Computed values

* MnPt9Sn2 (P4/mmm), neutral Sn vacancy, 24-atom cell, from the pure elements: r2SCAN+rVV10 (remark: doubtful: it includes the strain energy of another functional's geometry) E_form 3.0 eV
* YIn3N4 (Pm-3m), neutral antisite indium on the yttrium sublattice (In_Y), 32-atom simulation cell, with respect to the elemental phases: DFT-r2SCAN E_form 3.7 eV
* Sc4H11F (Cm), neutral hydrogen vacancy (V_H) (site 7 of 11), 32-atom simulation cell, with respect to the elemental phases: MACE-MPA-0 (machine-learned potential) (remark: doubtful: a label or description may not fit the structure that was computed) E_form 0.1 eV
* Y3ZrRh4 (P4/mmm), neutral zirconium vacancy (V_Zr), 32-atom simulation cell, with respect to the elemental phases: r2SCAN+SOC (remark: doubtful: it includes the strain energy of another functional's geometry) E_form 3.3 eV
* In3GaAs3Sb (Pmm2), neutral antimony vacancy (V_Sb), 32-atom simulation cell, with respect to the elemental phases: DFT-r2SCAN E_form 2.0 eV
* Ga2AlAsSb2 (Pm), neutral aluminum vacancy (V_Al) (next to 1 As and 3 Sb), 24-atom simulation cell, with respect to the elemental phases: PET-OMat-S+D3(BJ) (machine-learned potential) E_form 2.1 eV
* Zr3IrGa5 (P31m), neutral antisite iridium on the zirconium sublattice (Ir_Zr), 27-atom simulation cell, with respect to the elemental phases: DFT-r2SCAN E_form 2.4 eV
* Ta2MoAlN2 (P4/nmm), neutral antisite molybdenum on the tantalum sublattice (Mo_Ta) (site 1 of 2), 48-atom simulation cell, with respect to the elemental phases: PET-MAD-S 1.6 (machine-learned potential) E_form 1.5 eV
* LaSc3Al8 (Cm), neutral aluminum vacancy (V_Al) (site 4 of 4), 36-atom simulation cell, with respect to the elemental phases: PET-MAD-S 1.6 (machine-learned potential) E_form 1.7 eV
* tin ditelluride (P-3m1), neutral antisite tellurium on the tin sublattice (Te_Sn), Te-rich limit, 27-atom supercell: rev-vdW-DF2 (remark: doubtful: the cell, or its vacuum, may be too small for this result) E_form 0.1 eV
* bilayer manganite Sr2LaMn2O7, neutral oxygen vacancy (V_O) (site 1 of 3), 48-atom simulation cell, with respect to the elemental phases: DFT-HSE06 (remark: doubtful: it includes the strain energy of another functional's geometry) E_form 2.4 eV
* Sc4Pd2CuGa (R-3m), neutral antisite copper on the gallium sublattice (Cu_Ga), 32-atom simulation cell, with respect to the elemental phases: DFT-r2SCAN E_form 0.8 eV
* NiSn2 (Fm-3m), neutral hydrogen interstitial (H_i), Sn-rich limit, 24-atom supercell: optB88-vdW E_form 0.8 eV
* Mg2ZrPt9 (P4/mmm), neutral Mg-on-Pt antisite (site 1 of 4), 24-atom cell, from the pure elements: DFT-r2SCAN E_form 0.4 eV
* GeSi5 (R3), neutral antisite germanium on the silicon sublattice (Ge_Si) (site 6 of 6), Si-rich limit, 48-atom supercell: DFT-PBEsol E_form -0.1 eV
* Sn3SbBi3 (P-1), neutral bismuth self-interstitial (Bi_i), 28-atom simulation cell, with respect to the elemental phases: DFT-HSE06 (remark: doubtful: it includes the strain energy of another functional's geometry) E_form 1.7 eV
* Mg3TiRh4 (R-3m), neutral antisite rhodium on the titanium sublattice (Rh_Ti), 32-atom simulation cell, with respect to the elemental phases: DFT-PBEsol E_form 3.1 eV
* TaW (P-1), neutral nitrogen interstitial (N_i), W-rich limit, 32-atom supercell: DFT-HSE06 (remark: doubtful: it includes the strain energy of another functional's geometry) E_form -2.2 eV
* BaMg2LaCo (P4/mmm), neutral magnesium vacancy (V_Mg), 30-atom simulation cell, with respect to the elemental phases: WC (remark: doubtful: it includes the strain energy of another functional's geometry) E_form 1.7 eV
* Sc5Si2As (Fmmm), neutral arsenic vacancy (V_As), 32-atom simulation cell, with respect to the elemental phases: TM (remark: doubtful: it includes the strain energy of another functional's geometry) E_form 4.7 eV
* BaPtPdIn2 (P4/nmm), neutral barium self-interstitial (Ba_i), 30-atom simulation cell, with respect to the elemental phases: DFT-PBEsol E_form 2.0 eV
* Ca5Ga3 (Fmmm), neutral Ca-on-Ga antisite (site 2 of 3), 32-atom cell, Ga-rich: DFT-HSE06 (remark: doubtful: it includes the strain energy of another functional's geometry) E_form 2.9 eV
* VPd2Au2 (I4/mmm), neutral palladium vacancy (Vac_Pd), 25-atom simulation cell, with respect to the elemental phases: DFT-HSE06 (remark: doubtful: it includes the strain energy of another functional's geometry) E_form 1.8 eV
* Pb2Cd2S3Te (P1), neutral antisite cadmium on the lead sublattice (Cd_Pb) (next to 5 S and 1 Te), 32-atom simulation cell, with respect to the elemental phases: SevenNet-0 (machine-learned potential) E_form 0.3 eV